Simulation summary

[HSE06] monoclinic HfO2 in P21/c, Ba on Hf's site next to Nb on Hf's site, charge 0, spin 1/2, about C1 symmetry, nucleus: O with 1 O at 2.04 Å and 4 Hf at 2.13 to 2.77 Å, with the most spin (remark: this charge is never the stable one): PAW-sphere p spin population of the atom = 0.460 electrons
[HSE06] bixbyite indium oxide in Ia-3, No. 206, vacant indium site neighboring indium-site zirconium, charge -1, spin 1/2, on the In site with 6 O at a mean 2.18 Å and the In site with 6 O at a mean 2.19 Å, about C1 symmetry, nucleus: O with 4 In at 2.14 to 2.27 Å, 2.67 Å from the atom with the most spin (remark: this charge is never the stable one): PAW-sphere p spin population of the atom = 0.036 electrons
[HSE06] HfZrO4 (HZO) in Pc, No. 7, oxygen-site nitrogen neighboring oxygen-site fluorine, polar orthorhombic phase, Hf and Zr in alternate (001) planes, charge +1, spin 1/2, on the O site with 1 Hf and 2 Zr at a mean 2.11 Å and the O site with 2 Hf and 1 Zr at a mean 2.11 Å, about C1 symmetry, nucleus: N with 2 Hf at 2.11 to 2.17 Å and 1 Zr at 2.22 Å, part of the defect and with the most spin (remark: this charge is never the stable one): PAW-sphere p spin population of the atom = 0.525 electrons
[HSE06] monoclinic ZrO2 in P21/c, Si on Zr's site next to Ta on Zr's site, charge 0, spin 1/2, about C1 symmetry, nucleus: O with 1 Si at 1.69 Å and 2 Zr at 2.13 to 2.18 Å, 1.69 Å from the atom with the most spin (remark: this charge is never the stable one): PAW-sphere p spin population of the atom = 0.037 electrons